Calculated properties

Calculations on a Zn atom (bonded to 5 O; 3.13 Å from the defect) at interstitial H (charge +1; as a hydroxyl; nearest metals Ga at 2.5 Å, Ga at 2.6 Å, In at 2.6 Å, Ga at 2.9 Å and Zn at 3.1 Å) in amorphous form of InGaZnO4 with HSE06 on r2SCAN geometries (remark: such values missed their lab check; a learned potential made the glass) yield a quadrupole coupling C_Q of ⁶⁷Zn of 30.0 MHz.

With optB88-vdW//rev-vdW-DF2, we obtain for the dissociation of adsorbed AlH3(N(CH3)3) into adsorbed AlH3 and adsorbed N(CH3)3 on Ir(111) (remark: the same calculation in rev-vdW-DF2 missed its lab check; it probably has a faster way to split; only an estimate, as no saddle converged) an activation barrier from the adsorbed reactant of 1.77 eV and an energy of the transition state relative to the gas-phase reactant of -2.50 eV.

With harmonic transition-state theory on RPBE//rev-vdW-DF2, we obtain for the reaction Ru(C6H6)(chd)* → Ru(chd)* + C6H6* on Ru(0001) (chd: 1,3-cyclohexadiene) (remark: the path may rise further; only an estimate, as no saddle converged) a log10 of the backward rate constant in s⁻¹ (300 °C, per site at unit coverages) of -15.6 and a log10 of the reaction probability per collision from the gas (300 °C) of -17.4.

Calculations on silicon carbide [P6_3mc] (4H polytype, in shear on (0001) along [1-100], other stresses relaxed) with PBEsol (remark: the same calculation in r2SCAN missed its lab check; the crystal gives way abruptly) yield an ideal shear strength (first peak of the true stress) of 28.6 GPa.

Calculations on Ga on Al's site next to a vacancy of N in wurtzite AlN [P63mc] (in its lowest form at each charge) with HSE06 (remark: not checked against measurements) yield a relaxation volume (charge -1, Fermi level at the valence band top) of 2.4 Å³, a relaxation volume (charge -1, Fermi level at the conduction band bottom) of -4.6 Å³, a slope of the formation energy with tensile biaxial strain in the (001) plane (charge -1, Fermi level at the valence band top) of -41 meV/%, a slope of the formation energy with tensile strain under uniaxial stress along [100] (charge -1, Fermi level at the valence band top, minimum over orientations) of -32 meV/% and a slope of the formation energy with tensile strain under uniaxial stress along [100] (charge -1, Fermi level at the valence band top, maximum over orientations) of 21 meV/%.

Calculations on the reaction O-H* + (O)2AlEt* → (O)3Al* + C2H6 (later ligand exchange; following O-H* + AlEt3 → O-AlEt2* + C2H6 and then O-H* + O-AlEt2* → (O)2AlEt* + C2H6; the grafted Al is bonded to two O of the surface) on amorphous SiO2 with 4.1 OH per nm² (1.45 nm² cell) with transition-state theory on RPBE//r2SCAN+rVV10 (remark: r2SCAN+rVV10 missed its lab check on barriers; may be largely strain; one patch of a glass that a learned potential made) yield a log10 of the rate constant of crossing the barrier in s⁻¹ (100 °C) of -3.6, a log10 of the rate constant of crossing the barrier in s⁻¹ (200 °C) of -0.2, a log10 of the rate constant of crossing the barrier in s⁻¹ (300 °C) of 2.0 and a log10 of the rate constant of crossing the barrier in s⁻¹ (400 °C) of 3.6.

With r2SCAN with HSE06 band edges, we obtain for C on O's site in alpha-Al2O3 [R-3c] (with the pure elements as reservoirs) (remark: not checked against measurements) a formation energy with Fermi level in mid gap of 9.78 eV and a most stable charge with Fermi level in mid gap of -1 e.

With harmonic transition-state theory on r2SCAN+rVV10//rev-vdW-DF2, we obtain for the reaction CH3CH2CH2CH2* → CH3CH2CH2CH* + H* on Ni/Si-terminated NiSi(111) (remark: the same calculation in rev-vdW-DF2 missed its lab check on barriers; the barrier may be too low, as DFT didn't follow the whole path) a log10 of the forward rate constant in s⁻¹ (200 °C) of -0.7, a log10 of the forward rate constant in s⁻¹ (300 °C) of 1.7, a log10 of the forward rate constant in s⁻¹ (400 °C) of 3.3 and a log10 of the backward rate constant in s⁻¹ (300 °C, per site at unit coverages) of 1.4.

With HSE06 (partly with r2SCAN force constants) + T-matrix and Boltzmann transport, we obtain for a substitutional Pb dopant (Pb_Si) in diamond cubic silicon [Fd-3m] (neutral) (remark: the same calculation in r2SCAN missed its lab check) a lattice thermal conductivity at 300 K (1e17 defects/cm³) of 171 W/(m K), a lattice thermal conductivity at 300 K (1e18 defects/cm³) of 159 W/(m K), a lattice thermal conductivity at 300 K (1e19 defects/cm³) of 126 W/(m K) and a lattice thermal conductivity at 300 K (1e20 defects/cm³) of 61.8 W/(m K).

With HSE06, we obtain for Rh on Hf's site in monoclinic HfO2 [P21/c] (net spin 0 μB at charge -1 and 1 μB at charge -2) a transition level above valence band (-1/-2) of 4.18 eV and a transition level below conduction band (-1/-2) of 1.54 eV.

With LAK on r2SCAN geometries, we obtain for an O atom (bonded to 1 Ga and 2 Zn at 1.83 to 1.93 Å) in gallium zinc oxide (amorphous, 1 Ga per 1 Zn) (defect-free, quenched sample 2) (remark: such values missed their lab check; a learned potential made the glass) a quadrupole coupling C_Q of ¹⁷O of 4.64 MHz.

With rev-vdW-DF2, we obtain for the formation of CH3CHC* and an adsorbed hydrogen atom from CH3CH2C* on silicon-terminated C49-type TiSi2(021) (Miller indices for a < c < b) (remark: not checked against measurements) a reaction energy (each species adsorbed separately) of 0.31 eV.